Simulation summary

Ge(111) with a monolayer of H (one on each outermost Ge atom), etch step (*Ge)GeHCl2 + HCl(g) → *GeH + GeHCl3(g) (HCl breaking the last Ge-Ge back bond), 1.25 nm² cell by HSE06-D3(BJ)//r²SCAN+rVV10 with a ωB97M-V cluster correction (remark: r2SCAN+rVV10 missed its lab check on barriers; a lower path may exist) -> E_act (adsorbed reactants → TS) 2.20 eV, barrier height relative to the separated reactants 1.95 eV, transition-state energy relative to the adsorbed products 2.09 eV
amorphous SiO2 with 4.1 OH per nm², etch step (*O)SiF3 + HF(g) → *OH + SiF4(g) (HF breaking the last Si-O back bond; once the site has reacted with 2 HF), at a site where one Si atom starts bonded to F at 1.56, F at 1.57, F at 1.57, O at 1.60 Å, 1.45 nm² cell by r²SCAN+rVV10 (remark: this method missed its lab check on barriers; a lower path may exist; one patch of a glass that a learned potential made; one site of one small amorphous model; the surface is metastable, as it has a lower form) -> E(TS) − E(adsorbed state) 1.33 eV
Si0.5Ge0.5(100)-(2×1), with one F on each dimer atom, etch step (*Si)2(*SiF)GeF + HF(g) → (*Si)2GeF2 + *SiHF (HF breaking the Ge-Si dimer bond), at a site where one Ge atom starts bonded to F at 1.74, Si at 2.40, Si at 2.41, Si at 2.46 Å, 1.22 nm² cell by HSE06-D3(BJ)//r²SCAN+rVV10 (remark: r2SCAN+rVV10 missed its lab check on barriers; one random arrangement of the alloy) -> E(TS) − E(adsorbed state) 1.72 eV
amorphous HfO2 surface with an OH density of 6.7 nm⁻², reaction O-H* + O-HfCl3* → (O)2HfCl2* + HCl (later ligand exchange; following O-H* + HfCl4 → O-HfCl3* + HCl; the grafted Hf is bonded to one O and one OH of the surface), 1.19 nm² cell by HSE06-D3(BJ)//r²SCAN+rVV10 (remark: r2SCAN+rVV10 missed its lab check on barriers; a higher saddle may lie on the way; may be largely strain; one patch of a glass that a learned potential made) -> barrier height 0.97 eV, barrier for the back reaction of the adsorbed products 0.25 eV, ΔE‡_overall, largest rise from any state to a subsequent one, desorption step included 1.20 eV
non-crystalline Si3N4 with surface concentrations [NH2] = 4.3 nm⁻² and [NH] = 4.3 nm⁻², etch step (*N)2SiF2 + HF(g) + H2O(g) → (*N)SiF3 + *NH + H2O(g) (HF breaking the Si-N back bond, with H2O as the proton's relay; once the site has reacted with 1 HF), at the Si that starts bonded to F at 1.59, F at 1.60, N at 1.71 and N at 1.73 Å, whose 1.71 Å bond breaks, 1.16 nm² cell by HSE06-D3(BJ)//r²SCAN+rVV10 (remark: r2SCAN+rVV10 missed its lab check on barriers; a proton is already shared or passed in the adsorbed state; its edge-sharing tetrahedra may be unusually reactive; one patch of a glass that a learned potential made; one site of one small amorphous model; the surface is metastable, as it has a lower form) -> E_act (adsorbed reactants → TS) 1.57 eV
hydroxylated α-Al2O3(0001) with 5.1 terminal and 5.1 bridging OH per nm², etch step *Al + *OH + HCl(g) → *Al-Cl + H2O(g) (HCl turning OH into H2O), 1.37 nm² cell by rev-vdW-DF2//r²SCAN+rVV10 (remark: not checked against measurements; a barrierless path may exist; a higher saddle may lie on the way; the saddle covers only a later part of the step) -> E_act (measured from the beginning of the reaction pathway) 0.05 eV, barrier height relative to the separated reactants -0.69 eV, ΔE_overall (maximum of later-state minus earlier-state energy, incl. desorption) 0.78 eV
H-passivated Si(111), reaction GeH3SiH3(g) + H* → GeH3* + SiH4(g) (exchange with a surface group; the molecule's Ge atom gives one of its own H atoms to the leaving group, and takes the surface's) at a surface Si atom, 1.15 nm² cell by r²SCAN+rVV10 (remark: not checked against measurements) -> E_act (adsorbed reactants → TS) 1.46 eV, E_TS relative to the separated reactants 1.25 eV, transition-state energy relative to the adsorbed products 1.71 eV, effective activation barrier E_eff (maximum height of any state above any preceding state, desorption included) 1.46 eV
hydroxylated rutile SnO2(110) with 4.7 on-top OH and 4.7 bridging OH per square nanometre, reaction O-InCl2* + H2O → O-InCl(OH)* + HCl (co-reactant's ligand exchange; following O-H* + InCl3 → O-InCl2* + HCl; the grafted In is bonded to one O and one OH of the surface), 1.29 nm² cell by ωB97M-V//r²SCAN+rVV10 (remark: r2SCAN+rVV10 missed its lab check on barriers; sensitive to the slab's thickness) -> barrier height referenced to the adsorbed state 1.19 eV, transition state energy with respect to the isolated reactants 0.29 eV, barrier for the back reaction of the adsorbed products 0.04 eV
otherwise clean GaAs(001)-c(4×4)α, reaction AsH3(g) + Cl* → AsH2* + HCl(g) (exchange with a surface group; the molecule's H atom bonds to the surface group's Cl atom, and the rest of the molecule stays on the surface) at a surface Ga atom, a neighbouring As bears H, the dimer is the middle one of its block, 1.28 nm² cell by RPBE//r²SCAN+rVV10 (remark: not checked against measurements; a lower path may exist; the barrier may be largely the molecule's release from another site) -> barrier height referenced to the adsorbed state 1.50 eV, transition state energy with respect to the isolated reactants 1.36 eV, barrier for the back reaction of the adsorbed products 0.31 eV
otherwise clean 2×2 adatom reconstruction of Ge(111), reaction H* + H* → H2(g) (recombinative desorption) at an adatom and the nearest rest atom (Ge-H and Sn-H), 1.66 nm² cell by RPBE//r²SCAN+rVV10 (remark: r2SCAN+rVV10 missed its lab check on barriers) -> barrier height 1.01 eV, barrier for the back reaction of the adsorbed products 1.27 eV